vacancy on the Ga site near the interface of HfO$_{2}$ and GaN (0001), 4.2 Å into GaN from interface 2, N-polarity (000-1) face of GaN touching HfO$_{2}$, 4 bonds to N by DFT-r2SCAN (remark: one site in one model; the defect moves or rebonds away from this site; includes a wider rearrangement of the stack; the same calculation in HSE06 missed its lab check) → ε(+3/-1) − E$_{VBM}$, GaN 0.73 eV
O on N's site with added H near the interface of Al2O3 on GaN(0001), 0.9 Å deep in GaN, interface 1, Ga-face (0001) GaN/Al$_{2}$O$_{3}$ by DFT-r2SCAN (remark: one site in one model; the same calculation in HSE06 missed its lab check) → ε(+2/0) − E$_{VBM}$, GaN 2.01 eV
vacancy on the Ga site near the interface of SiO$_{2}$ and GaN (1-100), 4.3 Å into the GaN from interface 2, site bonded to 4 N by DFT-r2SCAN (remark: one site in one model; the defect moves or rebonds away from this site; not converged with the cell's size; the same calculation in HSE06 missed its lab check) → ε(+3/0) − E$_{VBM}$, GaN 0.28 eV
interstitial H near the interface of Si3N4 on the polar faces of GaN, 2.7 Å into the amorphous Si3N4 from interface 1, the Ga face, (0001), of GaN against Si3N4, bonded to 1 N at charge +2, bonded to 1 Si at charge -1 by HISS (remark: one site in one model; the defect moves or rebonds away from this site; its depth differs with its charge; the same calculation in HSE06 missed its lab check) → ε(+1/-1) − E$_{VBM}$, GaN 3.28 eV
vacancy on the Ga site near the interface of Al$_{2}$SiO$_{5}$ and GaN (0001), 3.5 Å inside GaN from its Ga-polar (0001) interface with Al$_{2}$SiO$_{5}$ (interface 1), bonded to 4 N by DFT-HSE06 (remark: one site in one model; the defect moves or rebonds away from this site; includes a wider rearrangement of the stack; not converged with the cell's size; an unsure charge correction; this method missed its lab check) → ε(+4/+3) − E$_{VBM}$, GaN 0.77 eV, CTL (+4/+3) depth below the GaN CBM 2.44 eV, thermodynamic transition level ε(+4/+3) relative to the valence band maximum of amorphous Al$_{2}$SiO$_{5}$ 1.55 eV, E$_{c}$ − E(+4/+3), amorphous Al$_{2}$SiO$_{5}$ 4.16 eV
C on N's site with added H near the interface of pseudomorphic Al0.25Ga0.75N on GaN(0001), 4.2 Å deep in GaN, interface 1, Ga-face (0001) GaN/Al$_{0.25}$Ga$_{0.75}$N by TASK (remark: one site in one model; one charge is only metastable; the passivant doesn't stay bonded at the defect; the same calculation in HSE06 missed its lab check) → ε(+1/0) − E$_{VBM}$, GaN -0.77 eV